Simulation summary

| Formula | Space group | Functional | Remark | ΔE_f [eV per atom] |
|---|---|---|---|---|
| rhombohedral ordered Ba0.5Sr0.5TiO3 | R3m | DFT-PBE | - | -3.1 |
| hexagonal WSeS (tungsten sulfoselenide) | P-6m2 | DFT (LDA) | doubtful: it includes the strain energy of another functional's geometry | -0.8 |
| tetragonal NbScSr2O6 | P4/mmm | BLYP | doubtful: it includes the strain energy of another functional's geometry | -3.2 |
| rhombohedral MoZrN2 | R-3m | DFT-PBE | doubtful: it includes the strain energy of another functional's geometry | -1.0 |
| In3Na5O4 | C2/m | vdW-DF-cx | - | -1.1 |
| NiAl5 | P4/mmm | MACE-MPA-0 (machine-learned potential) | - | -0.2 |
| rhombohedral PbSn3Si | R3m | LAK | doubtful: it includes the strain energy of another functional's geometry | 0.2 |
| L12 Pt3Ag | Pm-3m | DFT (LDA) | - | 0.0 |
| Hg4ZnSe5 | R3m | BLYP | - | -0.4 |
| GaInN2 | C2/m | PET-OMAD-S (machine-learned potential) | - | 0.1 |
| Sr2TiMnO6 | P4/mmm | DFT (LDA) | not the ground state | -3.1 |
| trigonal ordered ZnS0.5Se0.5 | P3m1 | DFT-PBE | doubtful: it includes the strain energy of another functional's geometry | -0.7 |